Calculated properties

HSE06 on r²SCAN geometries gives an O atom (bonded to 3 Ga; 2.66 Å from the defect) at interstitial H (charge -1; as H on metal; nearest metals Ga at 1.5 Å, Ga at 2.5 Å, In at 2.5 Å, Ga at 3.0 Å and Ga at 3.2 Å) in a-In-Ga-O (cation ratio In:Ga = 1:5) (remark: such values missed their lab check; a learned potential made the glass; usually not the lowest form at this charge; includes a lasting rearrangement of the glass) a quadrupole coupling C_Q of ¹⁷O of 4.61 MHz. PBE0-D3(BJ)//ωB97X-D3(BJ) predicts that the gas-phase reaction WF6 + Si(OH)(CH3)(OSiH3)2 → W(OSi(CH3)(OSiH3)2)F5 + HF (second reactant: a molecular model of a silanol beside a methyl; surface modeled: a low-k organosilicate) (remark: not checked against measurements) has an activation enthalpy at 298 K (from separated reactants, singlet path) of 46.9 kJ/mol. r²SCAN on r²SCAN+rVV10 geometries gives reacted hexafluorobutadiene (turned into C5H3F6 (with CH3 from the slab, on Si)) on trimethylsilylated α-cristobalite SiO2(101) (2.4 OSiMe3/nm², 2.4 OH/nm²) (θ = 0.61 nm⁻²) (remark: one of several forms of this termination; other products may be lower) a shift of the vacuum level by the adsorbate (relative to the adsorbate-free surface) of 0.34 eV. r2SCAN meta-GGA gives polar orthorhombic (Pca21) ZrO2 with Gd on 12.5% of the cation sites and Nb on 12.5% of the cation sites (stress-free, one quasi-random Zr24Gd4Nb4O64 cell, single domain, axis 1 the long one and 3 along the polarization as counted from fluorite) (remark: not checked against measurements) an elastic constant C11 of 243 GPa, an elastic constant C22 of 340 GPa, an elastic constant C33 of 332 GPa, an elastic constant C23 of 102 GPa, an elastic constant C13 of 59 GPa and an elastic constant C12 of 84 GPa. CCSD(T)//PBE0-D3(BJ) gives the gas-phase reaction WCl(NH2)5 → WCl(NH2)4 + NH2 (remark: not checked against measurements) a bond dissociation enthalpy at 298 K of 202.3 kJ/mol. r²SCAN-D4//ωB97X-D3(BJ) predicts that the gas-phase dissociation Ni(OH)(Me-amd) → Ni(OH) + Me-amd (Me-amd: N,N'-dimethylacetamidinato) (remark: not checked against measurements) has a bond dissociation energy at 0 K of 3.77 eV. r²SCAN ΔSCF on r²SCAN+rVV10 geometries predicts that a surface O atom (bonded to H and 2 Zr; 0.1 Å above the adsorbate-free surface's top heavy atom) beside reacted HCl (split into Cl (on Zr) and H (on O)) on clean (-111)-oriented monoclinic ZrO2 surface (θ = 0.75 nm⁻²) (remark: its lab check passed, but had no case like this; other products may be lower) has a core-level O 1s binding energy (from the vacuum level of the adsorbate-free surface, calibrated to one measured line) of 536.73 eV, a core-level O 1s binding-energy shift (relative to the substrate's own line) of 1.58 eV, an initial-state part of the O 1s shift (relative to the substrate's own line) of 0.41 eV and a final-state (screening) part of the O 1s shift (relative to the substrate's own line) of 1.17 eV. r2SCAN meta-GGA predicts that Sb substituting for Ru at the (111) coherent twin boundary in Ru [Fm-3m] (remark: this method missed its lab check; the reference site may not be converged) has a change in the fault energy per 1% of sites (estimated for a dilute random solution) of 21.8 mJ/m². DD-PBE0 on HSE06 geometries predicts that Hf_i in diamond cubic Si [Fd-3m] (charge 0, spin 1, about C3v symmetry, nucleus: Hf with 10 Si at 2.47 to 2.82 Å, part of the defect and with the most spin) (remark: hardly checked against measurements for such a metal; the ground state is unsure; sensitive to the k-mesh; rough, as it's sensitive to the k-mesh; the orbital term is left out, and may be large; the isotropic part lacks core polarization) has an isotropic ¹⁷⁷Hf hyperfine coupling a of 0.27 MHz and an axial ¹⁷⁷Hf hyperfine coupling b (A∥ = a + 2b) of -1.89 MHz. r2SCAN meta-GGA predicts that InAs [F-43m] ([100] tensile deformation with full transverse and shear relaxation) has a transverse strain (along [010], at 15% tensile strain) of -4.2 %, a transverse strain (along [010], at 17.5% tensile strain) of -4.7 %, a transverse strain (along [010], at 20% tensile strain) of -5.1 %, a transverse strain (along [010], at 22.5% tensile strain) of -5.6 %, a transverse strain (along [010], at 25% tensile strain) of -6.0 % and a transverse strain (along [010], at 27.5% tensile strain) of -6.5 %. ωB97M-V/SMD//B3LYP-D4 predicts that the second transition state (TS2) for breaking the Si-N bond of the Si3N4 model cluster Si(NH2)2(OH)-NH2 with HF in water (3 further explicit waters, etchant at 1 mol/L, associative path; at this point: Si-N breaks) has a Si-N Wiberg bond order (bond to the leaving group) of 0.06, an intrinsic atomic orbital charge on the central Si of 1.90 e and an intrinsic atomic orbital charge on the leaving N of -0.87 e. PBE0-D3(BJ)//ωB97X-D3(BJ) predicts that the gas-phase dissociative electron attachment e⁻ + AlH(OSiMe3) → AlH⁻ + OSiMe3 (remark: not checked against measurements) has a thermochemical threshold energy at 0 K of 3.93 eV. r²SCAN+rVV10 gives a surface Ge atom (bonded to 3 Ge, and to In of the adsorbate; 0.3 Å below the adsorbate-free surface's top heavy atom) beside reacted InMe3 (split into C2H6In (on Ge) and CH3 (on Ge)) on bare (100)-oriented germanium surface with asymmetric dimers in a primitive (2×2) pattern (θ = 0.78 nm⁻²) (remark: other products may be lower) a shortest bond length Ge-Ge of 2.46 Å, a longest bond length Ge-Ge of 2.52 Å and a bond length Ge-In (to the adsorbate) of 2.60 Å. HSE06+rVV10 on r²SCAN+rVV10 geometries predicts that one copper atom on free-standing monolayer 1H-MoSe2 with a vacancy of one molybdenum and all its six selenium neighbours (remark: the same calculation in r2SCAN+rVV10 missed its lab check; the empty opening is metastable) has a binding energy (at its deepest site, against the free atom, positive if bound) of 3.69 eV and an energy relative to an adatom on the pristine sheet (at its deepest site) of -2.43 eV. r²SCAN+rVV10 predicts that the reaction Si-O + HCl → Si-Cl + H-O of one molecule with one Si-O bond in hydrogen-free silicon oxycarbide glass with 9 atomic percent carbon (simulated as Si42C10O64) (at the saddle point for cleaving one typical 1.66 Å bond of a 129° Si–O–Si bridge, attacked Si center with 3 O and 1 C ligands, leaving O linked to 2 Si) (remark: the glass is a bond-switching model) has a Bader charge of the attacked Si of 3.04 e, a Bader charge of the leaving O of -1.53 e, a Bader charge of the molecule's Cl of -0.67 e and a Bader charge of the transferred H of 0.63 e. unimolecular rate theory on r²SCAN-D4//PBE0-D3(BJ) gives gaseous Pt(CH3)3Cp (10 Pa in a N2 background of 100 Pa) (remark: the same calculation in ωB97M-V missed its lab check on main-group rates; faster routes may be missing) a log10 of an upper bound on the total one-step unimolecular decomposition rate in s⁻¹ (100 °C) of -9.6, a log10 of an upper bound on the total one-step unimolecular decomposition rate in s⁻¹ (200 °C) of -3.7, a log10 of an upper bound on the total one-step unimolecular decomposition rate in s⁻¹ (300 °C) of 0.2, a log10 of an upper bound on the total one-step unimolecular decomposition rate in s⁻¹ (400 °C) of 2.9 and a temperature at which an upper bound on the total one-step unimolecular decomposition rate reaches 0.01 s⁻¹ of 240 °C. ωB97M-V/SMD//B3LYP-D4 with no outer waters gives [BiCl2(H2O)6]⁺(aq) (singlet complex with a dodecahedral structure) a HOMO energy of -9.900 eV, a LUMO energy (may be a diffuse state) of 0.467 eV, a continuum solvation energy of -375.2 kJ/mol and a dipole moment (about the center of mass) of 13.73 D. r²SCAN+rVV10 gives w-GaN:Sb with Sb at 16.7% of cation sites (0 GPa, Ga40Sb8N48 quasirandom supercell, single configuration) (remark: not checked against measurements) a lattice constant a of 3.257 Å and a lattice constant c of 5.258 Å. transition-state theory on ωB97M(2)//PBE0-D3(BJ) with Lindemann falloff predicts that the gas-phase reaction Al(CH3)Cl2 → AlCl + CH3Cl (remark: the same calculation in ωB97M-V missed its lab check on main-group rates; the program warned about an electronic state) has a log10 of the rate constant in s⁻¹ (300 °C, in 100 Pa of N2) of -26.1. r²SCAN ΔSCF on r²SCAN+rVV10 geometries gives an Al atom (bonded to 2 C and Cl, and to Si and Ti of the surface) of intact adsorbed AlMe2Cl on bare C54-phase TiSi2(001) (θ = 0.64 nm⁻²) (remark: not checked against measurements; the thin slab distorts; the surface is metastable, as it has a lower form; at best metastable, as a reacted form is lower) a core-level Al 2p3/2 binding-energy shift (relative to Al bonded to 2 C and Cl in gaseous AlMe2Cl, after adding the adsorbate-free surface's work function) of -3.30 eV, an initial-state part of the Al 2p3/2 shift (relative to Al bonded to 2 C and Cl in gaseous AlMe2Cl, after adding the adsorbate-free surface's work function) of -0.38 eV and a final-state (screening) part of the Al 2p3/2 shift (relative to Al bonded to 2 C and Cl in gaseous AlMe2Cl, after adding the adsorbate-free surface's work function) of -2.92 eV. LAK on r²SCAN geometries predicts that Ga-doped Ge (Fd-3m, 3.12 at.% substitutional Ga, 1.4×10²¹ cm⁻³) (neutral dopants arranged periodically, fixed undoped r2SCAN cell, without spin-orbit interaction, Ec evaluated at L) (remark: the same calculation in HSE06 missed its lab check) has a rise of the absorption edge of 0.820 eV, an optical effective mass of the holes of 0.325 m_e and a unscreened plasma energy of 2.41 eV. rev-vdW-DF2 gives the reaction Rh(CH2CHCHCH2)(Cp)* → Rh(CH2CHCCH2)(Cp)* + H* on Rh(211) (remark: this method puts whole depositions too far uphill) a reaction energy (each species adsorbed separately) of -0.77 eV. DFT (PBEsol) gives HfO2 in the antipolar Pbca structure with a cation-site Ce doping level of 6.25% (film constrained in plane to the (001) net of the polar phase, biaxially strained by 0%, own lowest-energy orientation, alloy modeled by one Hf30Ce2O64 SQS) (remark: not checked against measurements) an energy relative to the polar Pca21 film of -10.7 meV per formula unit. HSE06 (partly with r²SCAN force constants) + T-matrix and Boltzmann transport predicts that N on O's site in rutile GeO2 [P42/mnm] (charge -1, no free-carrier scattering, 1e20 defects/cm³, averaged over directions) (remark: the same calculation in r2SCAN missed its lab check on dopants that give free carriers; the defect's scattering is probably a little low) has a lattice thermal conductivity at 200 K of 87.5 W/(m K), a lattice thermal conductivity at 400 K of 35.2 W/(m K) and a lattice thermal conductivity at 600 K of 22.2 W/(m K). HSE06 on r²SCAN geometries (VASP) gives bismuth replacing silicon at the intrinsic stacking fault on the (111) plane in SiC [F-43m] (defect charge of +1) (remark: not checked against measurements; uncertain by about 0.01 eV from the potential step across the fault) a segregation energy (on the site nearest the fault plane, negative if bound, from the side of the polar fault on which the guest's energy is lower) of 0.122 eV and a segregation energy (on the lowest site near the fault, negative if bound, from the side of the polar fault on which the guest's energy is lower) of 0.060 eV. r²SCAN+rVV10 gives the reaction O-H* + HfCp(NMe2)3 → O-Hf(NMe2)3* + CpH (HfCp(NMe2)3 = (cyclopentadienyl)tris(dimethylamido)hafnium) on a-HfO2 (6.7 OH/nm²) (1.19 nm² supercell) (remark: not checked against measurements; one patch of a glass that a learned potential made) a reaction energy (from the separated reactants to the separated products, with the surface annealed) of -0.73 eV. ωB97M-V//ωB97X-D3(BJ) gives the gas-phase ion-pair formation e⁻ + InMe(OSiH3) → InMe⁺ + SiH3O⁻ + e⁻ (remark: not checked against measurements) a thermochemical threshold energy at 0 K of 6.96 eV. PBE0-D3(BJ)/SMD//B3LYP-D4 with 12 explicit outer waters gives the aqueous conversion of [Au(H2O)2]⁺ and C2H8N2 into [Au(C2H9N2)(OH)]⁺ and H2O (ligand, in any protonation state: ethylenediamine) (remark: the same calculation in ωB97M-V/SMD missed its lab check; the method's mean absolute error on like measurements is 2.2 log units; a structure keeps a stray imaginary mode) a log10 of the binding constant at 25 °C of 15.8. HSE06 ΔSCF on r²SCAN+rVV10 geometries predicts that a surface Sn atom (bonded to F and 5 O; 1.9 Å below the surface's top heavy atom; one of 6 alike) of fluorinated rutile SnO2(110) surface (4.7 terminal F/nm², 4.7 bridging F/nm²) (remark: its lab check passed, but had no case like this; its calibration, in a metal, may not carry over) has a core-level Sn 3d5/2 binding energy (from the vacuum level, calibrated to one measured line) of 494.82 eV. DFT (PBEsol) gives H_O in an amorphous-SiO2 stack between Mo(110) electrodes carrying 1.8×10¹⁴ additional O per cm² (site coordinated to 2 Mo and 1 Si, 1.1 Å from the electrode's surface plane at interface 1, 8.9×10¹³ cm⁻²) (remark: one site in one model; the defect moves or rebonds away from this site; includes a wider rearrangement of the stack; not checked against measurements) a formation energy at the electrode's Fermi level (against H2 molecules and O2 molecules) of 3.39 eV. HSE06 on r²SCAN geometries predicts that an O atom (bonded to 2 Ga and 1 Zn; 3.09 Å from the defect) at an O vacancy (charge 0; the missing O was bonded to 2 Ga and 1 Zn; nearest metals Zn at 1.6 Å, Ga at 1.6 Å, Ga at 2.7 Å, Zn at 3.7 Å and Ga at 3.7 Å) in a-Ga-Zn-O (cation ratio Ga:Zn = 1:1) (remark: such values missed their lab check; a learned potential made the glass) has a quadrupole coupling C_Q of ¹⁷O of 4.28 MHz. r²SCAN on r²SCAN+rVV10 geometries gives a C atom (in C6H15O3Si; bonded to 2 H, O and C; one of 3 alike) of the adsorbed product of the step N-H* + Si(OEt)4 → N-Si(OEt)3* + EtOH on β-Si3N4(0001) termination carrying 6.0 NH2 + 6.0 NH per nm² (θ = 0.67 nm⁻²) (remark: the product may have lower forms) a Bader charge of C (ground state) of 0.52 e, a Bader charge of C (with the core hole, counting its charge) of -0.56 e, an adsorbate's gain of Bader electrons with the core hole (which overstates the charge transfer) of 0.08 and a range of the initial-state C 1s shifts over the like atoms (highest less lowest) of 0.17 eV.